Simulation summary

cesium gold thallium iodide (Cs2AuTlI6) (P4/mmm) was studied in r²SCAN, where its density equals 5.417 g/cm³, its mean distance to the nearest neighbour equals 3.166 Å, its lattice constant a equals 6.081 Å, its lattice constant c equals 11.84 Å and its mean distance from the Tl site to its 6 nearest neighbours equals 3.093 Å. gallium scandium nitride (Ga5Sc3N8) (P3m1) was studied in r²SCAN, where its density equals 4.940 g/cm³, its mean distance to the nearest neighbour equals 1.975 Å, its lattice constant a equals 3.306 Å, its lattice constant c equals 21.15 Å and its mean distance from the Sc site to its 4 nearest neighbours equals 2.057 Å. Within r²SCAN, barium lead zirconium oxide (BaPbZr2O6) (P4/mmm) is found to have a density of 7.062 g/cm³, a mean distance to the nearest neighbour of 2.260 Å, a lattice constant a of 4.185 Å, a lattice constant c of 8.364 Å and a mean distance from the Pb site to its 12 nearest neighbours of 2.952 Å. the Li-Sr compound Li2Sr (Fd-3m) was studied in GGA-PBEsol, where its density equals 1.796 g/cm³, its mean distance to the nearest neighbour equals 3.398 Å, its lattice constant a equals 9.088 Å and its mean distance from the Sr site to its 16 nearest neighbours equals 3.810 Å. Within GGA-PBEsol, Hf2NbTiO8 (P-42m) is found to have a density of 8.281 g/cm³, a mean distance to the nearest neighbour of 1.959 Å, a lattice constant a of 5.029 Å, a lattice constant c of 4.961 Å and a mean distance from the Nb site to its 8 nearest neighbours of 2.192 Å. Within PBE+D3(BJ), Hf3S5Se (P3m1) is found to have a density of 6.474 g/cm³, a mean distance to the nearest neighbour of 2.555 Å, a lattice constant a of 3.624 Å and a mean distance from the Hf site to its 6 nearest neighbours of 2.562 Å. GeC2O6 (C222) was studied in GGA-PBEsol, where its density equals 3.389 g/cm³, its mean distance to the nearest neighbour equals 1.421 Å, its lattice constant a equals 4.454 Å, its lattice constant b equals 8.234 Å, its lattice constant c equals 5.148 Å and its mean distance from the C site to its 4 nearest neighbours equals 1.391 Å. tin vanadium oxide (Sn11VO24) (Pmm2) was studied in GGA-PBE, where its density equals 6.574 g/cm³, its mean distance to the nearest neighbour equals 2.004 Å, its lattice constant a equals 7.381 Å, its lattice constant b equals 10.50 Å, its lattice constant c equals 5.672 Å and its mean distance from the Sn site to its first shell of neighbours equals 2.282 Å.